Computed values

With r²SCAN+rVV10, we obtain for Ta5Sb4 [I4/m] a density of 12.35 g/cm³, an energy above competing phases of -28 meV/atom, a cohesive energy of 6.10 eV/atom and a states at Fermi level of 0.39 per eV per atom.
Experimentally, Fe2B (I4/mcm) has a density of 7.38 g/cm³ (tetragonal). With r2SCAN, we obtain for tetragonal Fe2B a density of 7.41 g/cm³, an energy above competing phases of -28 meV/atom, a cohesive energy of 5.42 eV/atom and a states at Fermi level of 0.51 per eV per atom.
In experiments on Rb2S (Fm-3m), the density is 2.913 g/cm³. In experiments on Rb2S (antifluorite, Fm-3m), the cohesive energy is 189 kcal/mol. Calculations on Rb2S [Pnma] with r2SCAN yield a density of 3.19 g/cm³, an energy above competing phases of 14 meV/atom and a cohesive energy of 2.68 eV/atom.
With r2SCAN, we obtain for Nb3BeC [Cmcm] a density of 7.22 g/cm³, an energy above competing phases of -11 meV/atom, a cohesive energy of 6.58 eV/atom and a states at Fermi level of 0.46 per eV per atom.
Calculations on SrSi2O5 [Cmce] with r2SCAN yield a density of 4.53 g/cm³, an energy above competing phases of 117 meV/atom and a cohesive energy of 6.23 eV/atom.
Calculations on InAsSe [Pnma] with optB86b-vdW yield a density of 5.58 g/cm³ and an energy above competing phases of 37 meV/atom.
Calculations on NbSb2AsO8 [Pc] (no spin) with r²SCAN+rVV10 yield a density of 6.08 g/cm³ and a cohesive energy of 5.01 eV/atom.
With r2SCAN, we obtain for Sr2MgReO6 [C2/m] a density of 6.54 g/cm³, an energy above competing phases of -32 meV/atom, a cohesive energy of 5.68 eV/atom and a states at Fermi level of 0.33 per eV per atom.
With r²SCAN+rVV10, we obtain for CaC2O2N2 [R3c] a density of 2.73 g/cm³, an energy above competing phases of -5 meV/atom and a cohesive energy of 6.10 eV/atom.
With r2SCAN, we obtain for SnVO4 [I4_1md] a density of 5.90 g/cm³, an energy above competing phases of 56 meV/atom and a cohesive energy of 5.41 eV/atom.
Calculations on YCCl [C2/m] with rev-vdW-DF2 yield a density of 3.86 g/cm³, an energy above competing phases of 17 meV/atom and a states at Fermi level of 0.27 per eV per atom.
With r2SCAN, we obtain for Ca2Co2GeN [Immm] a density of 4.57 g/cm³, an energy above competing phases of 40 meV/atom, a cohesive energy of 4.28 eV/atom and a states at Fermi level of 0.41 per eV per atom.
With r²SCAN+U, we obtain for BaMo3O10 [P2_1/c] a density of 5.00 g/cm³ and an energy above competing phases of 6 meV/atom.
With r²SCAN+rVV10, we obtain for Sb4AsTe7 [P-3m1] a density of 6.40 g/cm³, an energy above competing phases of 47 meV/atom, a cohesive energy of 2.71 eV/atom and a states at Fermi level of 0.41 per eV per atom.
Calculations on Ti3Ga2N [P4_132] with r2SCAN yield a density of 6.18 g/cm³, an energy above competing phases of 44 meV/atom, a cohesive energy of 5.10 eV/atom and a states at Fermi level of 0.62 per eV per atom.
With r2SCAN, we obtain for La6TbTe8 [Fm-3m] a density of 6.20 g/cm³, an energy above competing phases of -6 meV/atom and a states at Fermi level of 0.54 per eV per atom.
Calculations on Li3AlMo2O6(AsO4)2 [P-1] with r2SCAN yield a density of 4.16 g/cm³, an energy above competing phases of 2 meV/atom and a cohesive energy of 5.06 eV/atom.
When TiN (Fm-3m) is measured, the density is 5.4 g/cm³ (cubic, 293 K) and the cohesive energy is 6.7 eV per atom (rock-salt). Calculations on rock-salt TiN [Fm-3m] with r2SCAN yield a density of 5.42 g/cm³, a cohesive energy of 6.67 eV/atom and a states at Fermi level of 0.407 per eV per atom.
With r²SCAN+rVV10, we obtain for CsBSe3 [P2_1/c] a density of 4.48 g/cm³, an energy above competing phases of -11 meV/atom and a cohesive energy of 3.73 eV/atom.
With r²SCAN+rVV10, we obtain for Cs2Cu2TiSe4 [P4_2/mcm] a density of 5.20 g/cm³, an energy above competing phases of -61 meV/atom and a cohesive energy of 3.99 eV/atom.
Calculations on Cd3GaO4 [I-42m] with r2SCAN yield a density of 6.47 g/cm³, an energy above competing phases of 62 meV/atom, a cohesive energy of 3.53 eV/atom and a states at Fermi level of 0.11 per eV per atom.
With r²SCAN+U, we obtain for Mg4VO5 [I4/m] a density of 3.99 g/cm³ and an energy above competing phases of 12 meV/atom.
Experiment gives La2S3 (phase not stated) a density of 4.91 g/cm³ (hexagonal) and a cohesive energy of 6.04 eV per atom (heats of formation). Calculations on La2S3 [P2_1/m] with r2SCAN yield a density of 4.53 g/cm³, an energy above competing phases of 37 meV/atom and a cohesive energy of 5.82 eV/atom.
Calculations on In5SnSb3Te [P1] with optB86b-vdW yield a density of 5.47 g/cm³ and an energy above competing phases of 32 meV/atom.
Experimentally, TiSe2 (P-3m1) has a density of 5.26 g/cm³ (hexagonal). With PBEsol, we obtain for 1T-TiSe2 [P-3m1] a density of 5.49 g/cm³, an energy above competing phases of -24 meV/atom and a states at Fermi level of 0.33 per eV per atom.
With r²SCAN+D4, we obtain for MoSeS [P-3m1] a density of 5.83 g/cm³ and an energy above competing phases of 16 meV/atom.
With r2SCAN, we obtain for Hf3CuN [Cmcm] a density of 12.87 g/cm³, an energy above competing phases of -40 meV/atom, a cohesive energy of 6.50 eV/atom and a states at Fermi level of 0.60 per eV per atom.
Experiment gives BeTe (F-43m) a density of 5.09 g/cm³. With r2SCAN, we obtain for B8 BeTe a density of 5.84 g/cm³, an energy above competing phases of 561 meV/atom and a states at Fermi level of 0.11 per eV per atom.
With r2SCAN, we obtain for NdCu4Be [P-6m2] a density of 7.73 g/cm³, an energy above competing phases of 46 meV/atom and a states at Fermi level of 0.62 per eV per atom.
Calculations on double perovskite Ca2MnReO6 [P21/c] with r2SCAN yield a density of 5.93 g/cm³, an energy above competing phases of 5 meV/atom and a cohesive energy of 5.71 eV/atom.
In the lab, SrSiO3 (monoclinic, C2/c) shows a density of 3.65 g/cm³. With r2SCAN, we obtain for SrSiO3 [R-3m] a density of 5.09 g/cm³, an energy above competing phases of 209 meV/atom and a cohesive energy of 6.06 eV/atom.
Calculations on CaCo2O4 [I4_1/a] with r²SCAN+U+rVV10 yield a density of 4.83 g/cm³ and an energy above competing phases of 105 meV/atom.